TiRh6Al5 in No. 65, neutral aluminum monovacancy (site 3 of 3), 36 atoms/cell by rev-vdW-DF2 => density of states within about 0.4 eV of the Fermi level 0.331 states/eV per atom
Ti5Cu2Al3 in No. 2, neutral antisite copper on the titanium sublattice (next to 8 Al and 4 Ti), 30 atoms/cell by HSEsol => density of states within about 0.4 eV of the Fermi level 0.622 states/eV per atom
MoN in Cmcm by DFT (PBEsol) => density of states within about 0.4 eV of the Fermi level 0.396 states/eV per atom
PtPdSi in Pnma by HSE06 hybrid DFT => density of states within about 0.4 eV of the Fermi level 0.144 states/eV per atom
Ti3NbMn4 in No. 47, cadmium substituting for manganese (next to 4 Nb and 4 Ti), Cd doping level: 6.25% by DFT (PBEsol) (remark: doubtful: the average over energy may be far from the value at the Fermi level itself, and can even change the other way) => density of states within about 0.4 eV of the Fermi level 0.953 states/eV per atom
rock-salt TaC in Fm-3m by r2SCAN+D3(BJ)-ATM => density of states within about 0.4 eV of the Fermi level 0.304 states/eV per atom
Nb2GaC MAX phase in P63/mmc, Au substituting for Nb, 1 in 16 by HSE06 hybrid DFT => density of states within about 0.4 eV of the Fermi level 0.318 states/eV per atom
HfZr6N7 in No. 12 by HSE12s => density of states within about 0.4 eV of the Fermi level 0.272 states/eV per atom